Relaxed structures from a DFT study of interstitial H near the interface of Hf0.5Zr0.5O2/SiO2 on Si(001)

They can include metastable forms and reference structures, such as a clean host or a free molecule. Learned potentials proposed many of the starting structures, and made any amorphous part.

A periodic cell (H9Hf34O260Si244Zr32, charge -1), relaxed in HSE06:
579
Lattice="10.8885 10.8885 0 -10.8885 10.8885 0 1.0861 -0.355 38.0228" pbc="T T T"
O -2.557 8.106 0.226
O -8.025 13.608 0.176
O 2.864 13.607 0.172
O -2.557 18.996 0.227
Si -1.416 9.261 0.269
Si -6.85 14.734 0.3
Si 4.038 14.733 0.297
Si -1.415 20.15 0.269
Si 1.603 1.722 0.43
Si 2.016 7.049 0.376
Si -6.771 9.387 0.441
Si 4.118 9.386 0.44
Si 1.603 12.608 0.426
Si 2.017 17.938 0.378
Si -3.676 6.966 0.506
Si -3.674 17.855 0.506
Si -1.703 3.567 0.629
Si -3.375 12.679 0.584
Si 7.513 12.678 0.585
Si -1.702 14.455 0.628
Si 0.254 8.141 1.552
Si -8.051 10.938 1.635
Si 2.837 10.937 1.633
Si 0.254 19.03 1.552
Si 3.031 5.456 1.725
Si -2.399 10.898 1.721
Si 8.49 10.898 1.722
Si -5.208 13.664 1.671
Si 5.68 13.663 1.67
Si 3.033 16.344 1.724
Si -2.571 5.379 1.812
Si -5.244 8.186 1.758
Si 5.645 8.185 1.758
Si -2.569 16.267 1.812
Si 0.109 2.755 1.867
Si 0.11 13.642 1.863
Si -1.092 6.788 3.003
Si -9.353 9.526 3.006
Si 1.536 9.526 3.006
Si -6.608 12.262 2.989
Si 4.279 12.261 2.989
Si -1.091 17.676 3.002
Si 1.567 4.152 3.076
Si -6.54 6.794 3.133
Si 4.348 6.794 3.134
Si -3.845 9.565 3.055
Si 7.043 9.565 3.055
Si 1.568 15.04 3.074
Si -1.099 1.285 3.2
Si -3.957 4.101 3.168
Si -1.098 12.173 3.198
Si -3.956 14.99 3.167
Si -2.534 2.701 4.444
Si 0.22 5.482 4.447
Si -7.97 8.183 4.392
Si -2.475 8.158 4.376
Si 2.918 8.184 4.392
Si -5.25 10.908 4.391
Si 5.638 10.908 4.391
Si -7.953 13.622 4.385
Si -2.532 13.588 4.442
Si 2.935 13.622 4.385
Si 0.221 16.369 4.446
Si -2.474 19.046 4.376
Si -5.24 5.461 4.543
Si -10.625 10.828 4.502
Si 0.263 10.828 4.501
Si -5.24 16.349 4.543
Si -1.149 4.084 5.778
Si 4.258 4.074 5.809
Si -3.824 6.829 5.808
Si 1.575 6.838 5.786
Si -6.595 9.536 5.765
Si -1.145 9.49 5.801
Si 4.292 9.537 5.766
Si -3.898 12.244 5.785
Si 6.988 12.244 5.787
Si -9.275 12.252 5.791
Si 1.612 12.253 5.791
Si -1.148 14.972 5.776
Si 4.257 14.963 5.809
Si -3.823 17.717 5.807
Si 1.575 17.725 5.785
Si -1.145 20.377 5.801
Si 0.221 2.72 7.135
Si 2.916 5.465 7.141
Si -5.22 8.184 7.142
Si 5.669 8.184 7.141
Si -2.519 10.877 7.119
Si 8.37 10.877 7.118
Si -5.243 13.61 7.143
Si 0.219 13.608 7.136
Si 5.642 13.61 7.146
Si 2.915 16.353 7.142
Si -2.49 5.442 7.168
Si 0.212 8.151 7.17
Si -7.928 10.899 7.163
Si 2.957 10.9 7.164
Si -2.489 16.328 7.167
Si 0.213 19.037 7.169
Si -1.165 1.353 8.476
Si -3.883 4.075 8.501
Si 1.568 4.106 8.494
Si -6.587 6.802 8.494
Si -1.139 6.8 8.541
Si 4.303 6.802 8.493
Si -9.309 9.52 8.498
Si -3.854 9.537 8.509
Si 1.577 9.522 8.501
Si 7.034 9.538 8.506
Si -1.167 12.243 8.479
Si -6.564 12.258 8.526
Si 4.317 12.261 8.529
Si -3.882 14.963 8.5
Si 1.566 14.995 8.496
Si -1.137 17.684 8.54
Si 2.965 2.777 9.838
Si 0.173 10.86 9.832
Si 11.066 10.859 9.827
Si 2.956 13.665 9.846
Si -5.235 5.438 9.865
Si 0.216 5.434 9.888
Si 5.655 5.438 9.864
Si -7.93 8.173 9.861
Si -2.517 8.165 9.887
Si 2.959 8.174 9.859
Si 8.373 8.164 9.88
Si -5.187 10.903 9.876
Si 5.699 10.906 9.871
Si -2.536 13.588 9.858
Si 8.356 13.588 9.855
Si 0.215 16.32 9.893
Si 1.577 1.367 11.066
Si 1.561 12.26 11.079
Si -1.197 4.075 11.198
Si -3.895 6.801 11.229
Si 1.594 6.813 11.216
Si 6.994 6.805 11.225
Si -6.525 9.522 11.202
Si 4.36 9.528 11.199
Si -1.203 14.964 11.203
Si 1.594 17.701 11.22
Si 4.326 4.097 11.276
Si -1.177 9.53 11.269
Si 9.716 9.525 11.26
Si -3.856 12.24 11.294
Si 7.033 12.241 11.286
Si 4.323 14.987 11.277
Si 0.192 2.645 12.42
Si -7.913 10.963 12.404
Si 2.971 10.966 12.403
Si 0.168 13.531 12.44
Si -2.549 5.442 12.584
Si 2.975 5.512 12.607
Si -5.204 8.167 12.64
Si 0.228 8.162 12.577
Si 5.689 8.176 12.632
Si -2.551 16.338 12.586
Si 2.973 16.401 12.612
Si 0.227 19.052 12.58
Si -2.554 10.84 12.703
Si 8.34 10.838 12.685
Si -5.205 13.611 12.669
Si 5.688 13.614 12.662
Si 1.544 4.033 13.701
Si -9.208 9.591 13.744
Si 1.673 9.595 13.745
Si 1.528 14.928 13.699
Si -1.151 6.803 13.922
Si -6.604 12.19 13.933
Si -1.107 12.201 13.943
Si 4.283 12.201 13.923
Si 9.808 12.193 13.898
Si -1.154 17.697 13.931
Si 4.259 6.922 14.049
Si -3.876 15.001 14.048
Si -6.628 6.911 14.065
Si 7.016 9.474 14.144
Si 7.019 14.992 14.05
Si -3.881 9.468 14.152
Si 2.628 2.511 15.071
Si 0.053 5.165 15.056
Si 2.622 13.408 15.057
Si 0.046 16.058 15.068
Si 0.569 0.173 15.155
Si -2.137 2.927 15.177
Si -7.604 8.77 15.23
Si 3.297 8.785 15.217
Si -5.783 10.392 15.239
Si 5.113 10.406 15.22
Si 0.567 11.065 15.164
Si -2.166 13.841 15.221
Si -5.026 5.76 15.341
Si 5.852 5.77 15.327
Si -2.633 7.839 15.459
Si 8.248 7.843 15.466
O 1.564 1.389 15.587
O -1.034 4.059 15.643
O 1.567 12.28 15.582
O -1.044 14.961 15.666
O -3.804 6.753 15.756
O 7.068 6.763 15.762
H 0.843 5.789 16.138
H 0.836 16.681 16.15
O 3.044 3.314 16.416
O 3.029 14.227 16.395
O 8.259 12.994 16.502
O 0.343 10.255 16.57
H -5.498 10.826 16.634
H 5.394 10.831 16.621
O -2.706 13.083 16.563
O 0.321 21.14 16.556
O 5.107 5.436 16.734
O 2.538 8.692 16.695
O 2.49 19.551 16.686
O 5.135 16.316 16.756
O -1.944 8.108 16.928
O -1.973 18.998 16.946
Si 1.316 9.373 17.544
Si 1.295 20.27 17.543
O 6.445 14.333 17.682
Si 2.578 14.274 17.95
O -4.407 14.484 17.877
Si 2.572 3.392 17.965
O -0.845 5.923 17.954
Si 7.855 13.578 17.959
O -0.835 16.84 17.995
O 1.05 3.991 18.064
Si 5.305 4.672 18.138
Si -3.029 13.649 18.05
O 1.075 14.909 18.093
Si 5.343 15.447 18.097
Si -1.067 7.511 18.17
O 0.38 8.229 18.187
Si -1.098 18.425 18.203
O 0.337 19.166 18.227
O -1.711 3.513 18.448
O 2.615 12.784 18.541
O -1.661 14.418 18.5
O 3.816 4.221 18.626
Si -0.413 4.502 18.623
O -8.253 12.813 18.603
O 3.849 15.048 18.617
O -8.915 10.289 18.689
O 1.956 10.265 18.729
Si -0.38 15.426 18.66
O 7.437 12.438 18.998
O -3.44 12.501 19.075
O -4.817 5.301 19.317
O 5.923 5.589 19.318
H -5.383 7.911 19.273
Si 2.035 11.67 19.54
O -1.812 7.765 19.603
Si -8.856 11.664 19.551
O -1.885 18.663 19.624
O 0.512 1.242 19.896
O 0.53 12.164 19.911
O 6.619 10.127 19.996
O -4.299 10.233 20.118
O -0.208 4.737 20.194
O -0.17 15.666 20.232
Si 7.497 11.476 20.285
Si -3.396 11.539 20.371
O -1.804 11.207 20.527
O 9.083 11.161 20.477
Si -4.518 16.136 20.841
Si -4.507 5.047 20.874
Hf -4.982 8.573 20.919
O -8.024 11.51 20.91
O 2.912 11.549 20.882
Si -0.529 1.028 21.087
Si -0.517 11.959 21.102
O -3.071 15.488 21.108
O -3.06 4.444 21.212
Si -1.723 7.99 21.21
Si -1.678 18.925 21.221
Hf 5.993 8.847 21.34
O -4.595 6.529 21.527
O 6.37 6.727 21.52
O 5.252 14.942 21.508
O -5.616 15.121 21.493
O -0.462 19.836 21.55
O 3.234 5.817 21.704
O -0.621 8.99 21.694
O 7.041 12.144 21.67
O 3.366 16.718 21.731
O -3.822 12.234 21.752
O -0.842 2.422 21.917
Zr -1.147 4.479 21.856
O 4.138 8.286 21.902
O -3.153 8.469 21.875
O -0.851 13.349 21.938
Zr -1.174 15.409 21.852
O -6.648 8.341 22.041
O 7.877 8.632 22.038
O -1.563 6.589 22.065
O -1.568 17.525 22.089
O 2.871 3.194 22.229
O 1.541 7.768 22.162
O 2.795 14.112 22.233
O 1.639 18.647 22.166
Si 3.88 4.434 22.255
Si 3.89 15.282 22.27
Si 3.004 7.25 22.402
O 0.156 11.218 22.377
O 10.978 11.165 22.381
Si 3.09 18.134 22.447
O 5.429 10.294 22.629
O -5.887 10.7 22.733
Hf -7.654 11.935 22.81
Hf 3.098 11.983 22.805
Zr 0.706 20.141 23.148
O 0.41 4.819 23.189
Zr 0.666 9.272 23.161
O 0.387 15.732 23.198
Zr -3.337 6.671 23.324
O 2.579 10.024 23.306
Zr 7.59 6.705 23.372
O -8.353 10.023 23.41
Hf 6.575 11.791 23.57
Hf -4.427 11.856 23.594
O 4.855 12.84 23.612
O 1.598 1.838 23.774
O 1.571 12.754 23.793
O -6.016 13.074 23.755
O 3.811 4.709 23.899
O -4.422 5.039 23.889
O 3.841 15.503 23.924
O -4.424 15.982 23.866
Hf -0.43 1.571 23.977
O -2.028 4.898 23.974
Hf -0.477 12.492 23.995
O 8.411 12.898 24.043
O -2.04 15.828 23.977
O 3.324 7.287 24.076
O -4.992 7.622 24.142
O 5.871 7.673 24.086
Zr -6.392 9.274 24.128
O -2.483 12.966 24.083
O 3.364 18.111 24.107
Hf 1.857 3.833 24.213
Zr 4.419 9.259 24.174
Hf 1.835 14.763 24.236
O 0.568 7.871 24.708
O 0.589 18.741 24.701
Zr -0.469 6.05 24.771
O -2.178 7.465 24.812
O -4.573 10.18 24.848
O -0.274 10.683 24.796
O 10.621 10.664 24.806
Zr -0.462 16.951 24.799
O -2.161 18.386 24.846
O 6.231 10.21 24.948
Hf 5.034 5.991 25.032
O 3.696 11.244 25.136
Zr 7.522 14.54 25.075
Zr -3.386 14.567 25.066
Hf 5.047 16.851 25.055
O -7.133 11.308 25.187
O 0.104 3.106 25.31
O 0.099 14.007 25.322
O 1.374 5.524 25.502
O 1.386 16.409 25.516
O -4.321 12.599 25.63
O 6.563 12.621 25.564
Zr 4.53 13.131 25.765
Zr -6.354 13.17 25.865
O 2.688 3.074 25.974
O -7.189 8.826 26.042
O 2.695 13.934 25.964
O 5.587 14.944 26.01
O -5.293 14.993 25.985
Hf 2.135 7.353 26.054
O 3.698 8.806 26.087
Hf 2.166 18.256 26.051
O -4.19 6.303 26.404
O 6.701 6.323 26.385
O 3.752 6.089 26.565
O -2.269 9.775 26.582
O 8.621 9.787 26.603
O 3.762 16.975 26.582
O -1.115 6.032 26.654
O -1.112 16.915 26.672
Hf -2.592 7.608 26.816
Hf -0.363 10.47 26.837
Hf 10.539 10.477 26.84
Zr -4.061 10.686 26.766
Zr 6.827 10.669 26.814
O 1.461 0.815 26.937
Hf 8.3 7.614 26.851
O 1.263 9.153 26.932
O 1.457 11.698 26.933
O 1.266 20.038 26.931
O -2.904 3.777 26.984
Zr -7.855 10.504 26.954
Zr 3.02 10.506 26.974
O -2.908 14.666 26.975
O -0.951 1.501 27.132
O -0.95 12.386 27.122
Hf 0.917 2.752 27.2
Hf 0.922 13.638 27.217
O 4.702 11.826 27.402
O -6.156 11.77 27.454
O 6.519 8.834 27.631
O -4.395 8.86 27.614
Zr -4.403 15.831 27.936
Zr -4.394 4.954 27.961
O 1.882 6.9 28.108
O -0.929 7.948 28.096
O 1.901 17.803 28.107
O -0.93 18.829 28.118
O -3.598 12.019 28.248
O 7.265 12.064 28.236
O -0.505 3.952 28.271
O -0.51 14.833 28.276
O 2.231 3.791 28.403
O 2.234 14.692 28.399
Zr 3.331 5.5 28.543
Hf -2.028 13.416 28.451
Hf 8.871 13.426 28.461
O -5.977 14.515 28.451
O 4.902 14.585 28.54
O -2.866 6.199 28.615
Zr 3.349 16.403 28.561
O -2.876 17.08 28.614
Hf -0.938 5.897 28.806
Hf -0.944 16.776 28.824
O -5.689 6.439 28.924
O 5.19 6.41 28.914
O -8.104 9.716 28.946
O -0.279 10.359 28.935
O 10.617 10.351 28.939
Zr 0.811 8.541 29.048
O 2.761 9.722 28.955
Zr 0.825 19.424 29.046
Zr -5.28 12.753 29.271
Zr 5.598 12.805 29.262
O 0.918 12.779 29.446
O 0.905 1.89 29.463
Hf 5.769 8.342 29.456
Hf -5.117 8.375 29.451
O -3.608 14.361 29.482
O 7.289 14.374 29.49
O 5.395 10.472 29.697
O -5.482 10.498 29.761
O -7.16 12.406 29.978
O 3.736 12.407 29.972
O 0.17 6.96 30.195
O 0.18 17.844 30.198
Hf 2.357 2.979 30.282
O -1.638 12.784 30.343
O 9.241 12.773 30.349
Hf 2.361 13.876 30.277
O 2.918 5.112 30.445
O -3.514 8.242 30.455
O 7.37 8.23 30.462
O 2.901 16.008 30.455
Hf -7.296 10.376 30.596
Hf 3.608 10.376 30.588
Zr -0.008 11.4 30.655
Zr 10.88 11.393 30.658
O -1.345 4.667 30.841
O -1.346 15.563 30.841
O -6.472 8.493 30.978
O 4.422 8.491 30.978
O 0.892 9.38 30.968
O 0.916 20.266 30.967
O -5.047 13.41 31.34
O 5.847 13.404 31.338
Zr 7.919 14.149 31.485
Zr -2.977 14.152 31.477
O 1.967 0.867 31.698
O 1.063 3.713 31.736
O 1.968 11.756 31.688
O 1.061 14.594 31.732
Si -3.173 8.441 32.016
Si 7.719 8.439 32.02
Si -0.305 4.516 32.052
O 3.508 14.284 32.148
Si -0.304 15.402 32.051
O 3.502 3.395 32.156
O -3.801 4.957 32.184
Hf 0.272 7.881 32.215
O -3.801 15.85 32.18
Hf 0.281 18.768 32.213
O 2.404 7.232 32.34
O -1.714 7.884 32.278
O 2.405 18.119 32.346
O -1.707 18.776 32.275
O -3.415 9.986 32.401
O 7.472 9.985 32.397
O -1.003 11.026 32.374
O 9.886 11.019 32.379
Zr 2.516 5.203 32.541
Zr 2.516 16.09 32.546
Si -6.061 13.506 32.609
Si 4.83 13.504 32.605
O 0.344 5.835 32.703
O -3.071 12.627 32.726
O 7.818 12.624 32.735
O 0.347 16.72 32.704
O -7.659 9.86 32.788
O 3.23 9.86 32.777
O -4.366 7.625 32.851
O 6.528 7.626 32.86
Hf -6.815 7.975 33.028
Hf 4.07 7.975 33.031
Si -2.474 11.165 33.014
Si 8.415 11.161 33.017
O -6.626 12.033 33.009
O 4.264 12.03 32.998
O 4.756 5.985 33.051
Si -8.13 11.38 33.085
Si 2.758 11.38 33.075
O 4.754 16.87 33.05
O -1.086 3.607 33.181
Si -4.491 5.976 33.191
Si 6.4 5.977 33.193
O -1.086 14.496 33.181
O -5.46 14.224 33.948
O 5.429 14.219 33.945
O 0.304 8.723 34.019
O 0.308 19.61 34.018
O 1.935 0.793 34.408
O 1.936 11.681 34.399
O 2.45 5.245 34.502
O 2.451 16.131 34.507
O -3.684 5.869 34.607
O -2.626 10.979 34.638
O 8.261 10.971 34.64
O -3.68 16.753 34.607
Si -0.882 3.449 34.832
Si -0.881 14.338 34.831
O 3.43 7.658 34.901
O 3.436 18.545 34.901
O 0.639 2.894 35.195
O 0.639 13.779 35.192
O -1.608 18.358 35.35
O 3.494 2.545 35.445
O -1.247 4.915 35.397
O -1.611 7.47 35.351
O -2.071 13.405 35.359
O 3.495 13.429 35.441
O 8.819 13.4 35.359
O -1.241 15.805 35.397
Si 1.969 1.955 35.544
Si 2.465 6.497 35.523
Si -0.12 8.151 35.451
Si 1.97 12.84 35.539
Si -5.771 13.697 35.47
Si 5.118 13.693 35.468
Si 2.469 17.386 35.524
Si -0.117 19.039 35.451
Si -2.389 6.07 35.573
O -4.673 12.484 35.615
O 6.216 12.481 35.614
Si -2.386 16.958 35.573
Si 7.825 12.148 35.653
Si -3.064 12.152 35.653
O 0.959 7.01 35.829
O 0.963 17.901 35.831
O -0.077 9.228 36.7
O -5.447 14.693 36.724
O 5.442 14.69 36.721
O -0.076 20.117 36.7
O 1.886 1.257 37.006
O 2.893 5.923 36.986
O 1.888 12.14 37.001
O 2.896 16.811 36.988
O -3.013 6.008 37.073
O -3.01 16.896 37.073
O -2.73 11.694 37.157
O 8.157 11.692 37.158
H -0.137 3.638 37.324
H -5.037 9.606 37.255
H 5.851 9.605 37.254
H -0.136 14.526 37.322
O -6.77 7.904 37.995
O 4.118 7.903 37.993
